Simulation summary

ordered Sc$_{3}$In$_{0.5}$Al$_{1.5}$ [P2$_{1}$/m, no. 11] was studied in r2SCAN, where its maximum integrated spin magnetization within an atomic sphere equals 0.32 μB. MnTa2O6 [Pbcn] was studied in r2SCAN+U, where its maximum integrated spin magnetization within an atomic sphere equals 4.13 μB and its min E(other magnetic orders) − min E(altermagnetic orders) equals -4.7 meV per magnetic atom. Within r2SCAN, Sc$_{3}$Ti$_{4}$ [P6$_{3}$/m, no. 176] is found to have a maximum integrated spin magnetization within an atomic sphere of 1.18 μB. Within r2SCAN+U, Sr3V2O6 [P-1] is found to have a maximum integrated spin magnetization within an atomic sphere of 1.51 μB.